## low-density amorphous structure of InGaZnO4 at 5.53 grams per cubic centimetre, O atom (neighbours Ga at 1.85 Å (which has 4 O), Ga at 1.87 Å (4 O), In at 2.21 Å (5 O); 2.94 Å from the defect) at an O vacancy (charge 0; the missing O was bonded to 2 In and 1 Ga; nearest metals Ga at 1.8 Å, In at 1.8 Å, In at 2.7 Å, Ga at 2.9 Å and Zn at 3.3 Å), broadening = 1 eV, energy calibrated to expt. ZnO peak
r2SCAN with a full core hole results
remark: not checked against measurements; a learned potential made the glass
oxygen K-edge photoabsorption cross section at peak 1 of 4: 1.22 Mb
oxygen K-edge photoabsorption cross section at peak 2 of 4: 0.71 Mb
O K-edge XAS peak height (absolute cross section, 3rd of 4 peaks): 0.52 Mb
O K-edge absorption cross section at the 4th of 4 peaks: 0.46 Mb